crystal & space group & system & method & remark & result \\
\hline
Zn$_2$InGaO$_5$ & P6$_3$/mmc & p-type conduction & HSE06+SOC & - & S (600 K, doping 1e+18 cm⁻³) 830 μV K⁻¹; S (600 K, doping 1e+19 cm⁻³) 631 μV K⁻¹; S (600 K, doping 1e+20 cm⁻³) 434 μV K⁻¹; S (600 K, doping 1e+21 cm⁻³) 244 μV K⁻¹ \\
ordered Mg$_{0.25}$Cd$_{0.75}$O & P$\bar{4}$3m & - & GW (G₀W₀@r²SCAN) & - & computed smallest direct band-gap energy E$_g$,dir 2.08 eV \\
Ba$_2$AuZn & P4/mmm & - & r2SCAN & - & modulus of the gold nuclear quadrupole coupling e²Qq/h 126 MHz; frequency of the uppermost Au NQR line 63.0 MHz \\
SrLaSbTe & R3m & Sb vacancy & DD-RSH-CAM & - & triple donor level (3+/2+) above E$_v$ 0.27 eV; triple donor level (3+/2+) below E$_c$ 0.65 eV \\
MgIrO$_4$ & Pnc2 & - & r2SCAN & - & phonon contribution to the entropy (T = 50 K) 4.2 J/(mol K) \\
LiNbSe3 & Cc & - & r²SCAN shifted to the HSE06 gap & - & computed absorption edge offset above E$_g$ 0.11 eV; 589 nm absorption coefficient due to k-conserving transitions 23 per μm \\
skutterudite IrSb$_3$ & - & T/K = 300 & r2SCAN & - & frequency at which the normalised accumulated lattice thermal conductivity for 100 nm crystallites reaches 50% 66 cm^-1; frequency at which the normalised accumulated lattice thermal conductivity for 100 nm crystallites reaches 90% 141 cm^-1 \\
Sc$_2$TiCu & P4/mmm & - & r2SCAN & - & highest magnon speed 57 km/s \\
Cu$_2$CdSnSe$_2$S$_2$ & Fmm2 & - & r2SCAN & - & rms displacement u$_{rms}$ of Sn along [100] at T = 298 K 0.100 Å; rms vibrational amplitude of Sn in the b direction at 298 K 0.102 Å; rms displacement of Sn along c at 298 K 0.096 Å; rms displacement u$_{rms}$ of Se along [100] at T = 298 K 0.104 Å; rms vibrational amplitude of Se in the b direction at 298 K 0.115 Å; rms displacement of Se along c at 298 K 0.103 Å \\
Bi6AuO12 & R-3 & 197Au Mössbauer spectrum & r2SCAN & - & Au Mössbauer ΔE$_Q$ 0.22 mm/s; electric field gradient V$_{zz}$ at Au 2.11 ×10²¹ V/m²; asymmetry parameter η of the Au EFG tensor 0.00 \\
Zr3NiRhIrAl3 & P-6 & - & r2SCAN & - & modulus of the iridium nuclear quadrupole coupling e²Qq/h 892 MHz; frequency of the uppermost Ir NQR line 446 MHz \\
SrRuO$_3$ & P6$_3$mc & - & r²SCAN shifted to the HSE06 gap & - & real refractive index (589 nm) 2.75 \\
anti-ReO3 Cu$_3$N & - & Cd dopant on a Cu site, in equilibrium with the competing phases the host would decompose into & r²SCAN with HSE06 band edges & further charges may be stable & ΔH$_f$ (E$_F$ = E$_{VBM}$ + E$_g$/2) 0.75 eV \\
Pt2Sc2O7 & Fd-3m & neutral Pt vacancy, Pt-rich & r2SCAN & ends as Sc on Pt's site, 4.9 Å from a vacancy of Sc & formation enthalpy 5.92 eV \\
TaIr$_2$Pd & P4/mmm & - & r2SCAN & - & modulus of the iridium nuclear quadrupole coupling e²Qq/h 187 MHz; frequency of the uppermost Ir NQR line 93.4 MHz \\
double perovskite Eu$_2$MgIrO$_6$ & - & 193Ir Mössbauer resonance & r2SCAN & - & Ir Mössbauer ΔE$_Q$ 1.37 mm/s; electric field gradient V$_{zz}$ at Ir 8.01 ×10²¹ V/m²; asymmetry parameter η of the Ir EFG tensor 0.84 \\